Q: What does r2SCAN+rVV10 give for a-Ge15Te40Se45 (remark: a learned potential made the glass; its conductivities tend to be high)?
A: The Cahill-Pohl minimum thermal conductivity at 300 K is 0.23 W/(m K), the Cahill-Pohl minimum thermal conductivity at high temperature is 0.23 W/(m K), the longitudinal speed of sound is 2.09 km/s and the transverse speed of sound is 1.12 km/s.